Simulation summary

## bare Ru(0001), reaction [C4H9N]H* + HfCl4 → [C4H9N]HfCl3* + HCl at a full inhibitor layer of butylamine (bound by BuNH2 → C4H10N* + ½ H2; 2.5 per nm²), 1.57 nm² cell, gas at 10 Pa
transition-state theory on optB88-vdW//r²SCAN+rVV10 results
remark: not checked against measurements; from a constrained structure, not a true saddle; the products lie above the transition state; the separated products may be too high; with estimated vibrations
log10 of the site-normalized net reaction rate in s⁻¹ at 150 °C, with competing channels neglected: -10.6
log10 of the site-normalized net reaction rate in s⁻¹ at 250 °C, with competing channels neglected: -8.3
log10 of the site-normalized net reaction rate in s⁻¹ at 350 °C, with competing channels neglected: -6.7

## amorphous Al2O3 with 7.2×10¹⁴ OH/cm², reaction [C6H5N]H* + HfCl4 → [C6H5N]HfCl3* + HCl at a full inhibitor layer of aniline (bound by aniline + OH* → C6H6N* + H2O; 4.5 per nm²), less one molecule per cell,, 1.11 nm² surface unit cell, gas-phase pressure of 10 Pa
transition-state theory on rev-vdW-DF2//r²SCAN+rVV10 results
remark: not checked against measurements; one patch of a glass that a learned potential made; the slab has a lower form; with estimated vibrations
log10 of the site-normalized net reaction rate in s⁻¹ at 150 °C, with competing channels neglected: -7.1
log10 of the site-normalized net reaction rate in s⁻¹ at 250 °C, with competing channels neglected: -5.7
log10 of the site-normalized net reaction rate in s⁻¹ at 350 °C, with competing channels neglected: -4.8

## clean (110) surface of molybdenum, reaction MoO2Cl2 → MoO2Cl* + Cl* at a full inhibitor layer of trichloro(propyl)silane (bound by Si(nPr)Cl3 → SiC3H7* + 3 Cl*; 2.0 per nm²), 1.54 nm² surface unit cell, gas-phase pressure of 10 Pa
transition-state theory on optB88-vdW//r²SCAN+rVV10 results
remark: not checked against measurements; from a constrained structure, not a true saddle; the inhibitors move aside, over an unknown barrier; the product can fall back, so it assumes a further step that takes 1 s; the top may be a constrained point on the way into the layer; with estimated vibrations
log10 of the site-normalized net reaction rate in s⁻¹ at 250 °C, with competing channels neglected: -3.4
log10 of the site-normalized net reaction rate in s⁻¹ at 400 °C, with competing channels neglected: -5.8
log10 of the site-normalized net reaction rate in s⁻¹ at 550 °C, with competing channels neglected: -7.3

## amorphous SiO2 with 4.1×10¹⁴ OH/cm², reaction [C4H9O3P]H* + Hf(NMe2)4 → [C4H9O3P]Hf(NMe2)3* + HNMe2 (Hf(NMe2)4 = tetrakis(dimethylamido)hafnium) at a full inhibitor layer of butylphosphonic acid (bound by BuPO3H2 + OH* → PC4H10O3* + H2O; 3.4 per nm²), less one molecule per cell,, 1.45 nm² surface unit cell, gas-phase pressure of 10 Pa
transition-state theory on ωB97M-V//r²SCAN+rVV10 results
remark: not checked against measurements; a chelated product may be lower; an upper limit; one patch of a glass that a learned potential made; the slab has a lower form; with estimated vibrations
log10 of the site-normalized net reaction rate in s⁻¹ at 150 °C, with competing channels neglected: 4.1
log10 of the site-normalized net reaction rate in s⁻¹ at 250 °C, with competing channels neglected: 4.1
log10 of the site-normalized net reaction rate in s⁻¹ at 350 °C, with competing channels neglected: 4.0

## bare Co(0001), reaction HfCp(NMe2)3 → C11H22HfN3* + H* (by C-H scission; HfCp(NMe2)3 = (cyclopentadienyl)tris(dimethylamido)hafnium), 0.84 nm² cell, gas at 10 Pa
transition-state theory on rev-vdW-DF2//r²SCAN+rVV10 results
remark: this method missed its lab check on sticking probabilities; assumes that the H is carried off; crowded by its periodic images
log10 of the site-normalized net reaction rate in s⁻¹ at 150 °C, with competing channels neglected: 4.1
log10 of the site-normalized net reaction rate in s⁻¹ at 250 °C, with competing channels neglected: 4.1
log10 of the site-normalized net reaction rate in s⁻¹ at 350 °C, with competing channels neglected: 4.0
log10 of the site-normalized net reaction rate in s⁻¹ at 450 °C, with competing channels neglected: 4.0

## a-Si3N4 with an areal density of 4.3 per nm² for NH2 and 4.3 per nm² for NH, reaction N-H* + BCl3 → N-BCl2* + HCl, 1.16 nm² surface unit cell, gas-phase pressure of 10 Pa
transition-state theory on rev-vdW-DF2//r²SCAN+rVV10 results
remark: this method missed its lab check on sticking probabilities; includes a surface proton's move; its edge-sharing tetrahedra may be unusually reactive; one patch of a glass that a learned potential made; the adsorbed by-product has given its proton to another atom; the slab has a lower form
log10 of the site-normalized net reaction rate in s⁻¹ at 150 °C, with competing channels neglected: 3.8
log10 of the site-normalized net reaction rate in s⁻¹ at 250 °C, with competing channels neglected: 4.3
log10 of the site-normalized net reaction rate in s⁻¹ at 350 °C, with competing channels neglected: 4.3
log10 of the site-normalized net reaction rate in s⁻¹ at 450 °C, with competing channels neglected: 4.3

## amorphous HfO2 with 6.7×10¹⁴ OH/cm², reaction O-H* + HfCp2Me2 → O-Hf(C5H5)2Me* + CH4 (HfCp2Me2 = bis(cyclopentadienyl)dimethylhafnium) at a full inhibitor layer of butanethiol (bound by BuSH + OH* → C4H9S* + H2O; 3.3 per nm²), 1.19 nm² surface unit cell, gas-phase pressure of 10 Pa
transition-state theory on r²SCAN+rVV10 results
remark: not checked against measurements; a spectator ligand has slipped on or left its metal; a surface atom is drawn up, over an unknown barrier; an unconfirmed saddle; one patch of a glass that a learned potential made; the separated products may be too high; with estimated vibrations
log10 of the site-normalized net reaction rate in s⁻¹ at 150 °C, with competing channels neglected: -22.9
log10 of the site-normalized net reaction rate in s⁻¹ at 250 °C, with competing channels neglected: -19.1
log10 of the site-normalized net reaction rate in s⁻¹ at 350 °C, with competing channels neglected: -16.4

## clean (111) surface of copper, reaction Hf(OtBu)4 → Hf(OtBu)3* + OtBu* (Hf(OtBu)4 = tetrakis(tert-butoxo)hafnium) at a full inhibitor layer of 3-hexyne (bound by hexyne → C6H9* + ½ H2; 2.7 per nm²), less one molecule per cell,, 1.48 nm² surface unit cell, gas-phase pressure of 10 Pa
transition-state theory on rev-vdW-DF2//r²SCAN+rVV10 results
remark: not checked against measurements; the inhibitors move aside, over an unknown barrier; with estimated vibrations
log10 of the site-normalized net reaction rate in s⁻¹ at 150 °C, with competing channels neglected: -21.7
log10 of the site-normalized net reaction rate in s⁻¹ at 250 °C, with competing channels neglected: -19.8
log10 of the site-normalized net reaction rate in s⁻¹ at 350 °C, with competing channels neglected: -19.2

## clean (110) surface of tungsten, reaction triazole → C2H2N3* + H* (by C-H scission; triazole = 1,2,4-triazole), 1.13 nm² surface unit cell, gas-phase pressure of 10 Pa
transition-state theory on r²SCAN+rVV10 results
remark: this method missed its lab check on sticking probabilities; a higher saddle may lie on the way; an upper limit; no saddle was found
log10 of the site-normalized net reaction rate in s⁻¹ at 150 °C, with competing channels neglected: 4.5
log10 of the site-normalized net reaction rate in s⁻¹ at 250 °C, with competing channels neglected: 4.4
log10 of the site-normalized net reaction rate in s⁻¹ at 350 °C, with competing channels neglected: 4.4
log10 of the site-normalized net reaction rate in s⁻¹ at 450 °C, with competing channels neglected: 4.4

## bare (100) face of TiN, reaction MoCl5 → MoCl5* (between the inhibitors) at a full inhibitor layer of 1-hexyne (bound by BuCCH → C6H9* + ½ H2; 5.6 per nm²), 1.78 nm² surface unit cell, gas-phase pressure of 10 Pa
transition-state theory on rev-vdW-DF2//r²SCAN+rVV10 results
remark: not checked against measurements; from a constrained structure, not a true saddle; other bonds change too; the adsorbed precursor is ionized, so this holds only at about one per cell; the inhibitors move aside, over an unknown barrier; the product can fall back, so it assumes a further step that takes 1 s; the top may be a constrained point on the way into the layer; with estimated vibrations
log10 of the site-normalized net reaction rate in s⁻¹ at 250 °C, with competing channels neglected: -4.7
log10 of the site-normalized net reaction rate in s⁻¹ at 400 °C, with competing channels neglected: -3.9
log10 of the site-normalized net reaction rate in s⁻¹ at 550 °C, with competing channels neglected: -3.8